formula & symmetry & system & functional & remark & result \\
\hline
C-doped tetragonal (P42/nmc) HfO$_{2}$ with C on 1.56% of anion sites and charge-compensating O vacancies on 1.56% of O sites & - & fully relaxed Hf$_{32}$CO$_{62}$ supercell & r²SCAN+rVV10 & this method missed its lab check; the tetragonal cell is distorted, and is tetragonal only on average; the cell is held, and may deform if free; functionals disagree widely; the atoms moved further after the cell was relaxed, which leaves some stress & ⟨ε^S⟩, static relative permittivity 37.5; lowest principal static dielectric constant at constant strain 19.4; intermediate principal low-frequency dielectric constant at constant strain, ionic plus electronic 37.9; highest principal static relative permittivity at constant strain 55.2 \\
monoclinic HfO$_{2}$ & - & fluorine-lutetium pair (F$_{O}$–Lu$_{Hf}$), charge -1, spin 1/2, on the O site with 3 Hf at a mean 2.08 Å, about C1 symmetry, nucleus: Hf with 7 O at 2.07 to 2.25 Å, 3.2 Å from the atom with the most spin & DD-PBE0 on HSE06 geometries & - & atomic spin population (Voronoi partitioning) 0.164 electrons \\
gas-phase dissociative electron attachment e⁻ + ZrCl3(OEt) → ZrCl3 + OEt⁻ & - & - & CCSD(T)//ωB97X-D3(BJ) & not checked against measurements & thermochemical onset at 0 K 3.49 eV \\
AuAl2 & Fm-3m & Zn on Au's site & RPBE on r²SCAN geometries & not checked against measurements & heat of solution of zinc (references: bulk Zn and bulk Au) 1.46 eV \\
NV & P$\bar{6}$m2, hexagonal & vacancy-mediated silver diffusion, substituting for N, as a complex with a vacant N site & optB86b-vdW on r²SCAN geometries & the same calculation in r2SCAN missed its lab check; an upper bound & activation energy for diffusion with a frozen-in vacancy concentration 2.29 eV \\
pristine (001) facet of C54-type TiSi$_{2}$ & - & surface Ti atom (bonded to 8 Si, and to C of the adsorbate; 0.1 Å below the adsorbate-free surface's top heavy atom) beside intact adsorbed CH2, coverage 0.64 × 10¹⁴ cm⁻² & r²SCAN ΔSCF on r²SCAN+rVV10 geometries & its lab check passed, but had no case like this; the thin slab distorts; the surface is metastable, as it has a lower form; its calibration, in a metal, may not carry over & E$_{B}$(Ti 2p3/2) (E$_{F}$ = 0, calibrated to one experimental line) 453.69 eV \\
molybdenum substituted for nickel at the Σ11 (113)[1$\bar{1}$0] symmetrical tilt grain boundary in fluorite-structured NiSi$_{2}$ & - & areal solute density 1/0.72 nm⁻² & GGA-PBEsol & not checked against measurements; the cut leaves faces that lie above the crystal's plain ones & Δ(2γ_int) per solute atom in the Rice-Wang model, solute at its most stable site on either fracture surface (negative = embrittling) 0.45 eV \\
C & Fd$\bar{3}$m, cubic & Na in an interstitial site at the intrinsic (111) stacking fault, net charge +1 e & r²SCAN (VASP) & not checked against measurements & E$_{seg}$ at the most favorable fault site, negative for attraction to the fault -3.147 eV \\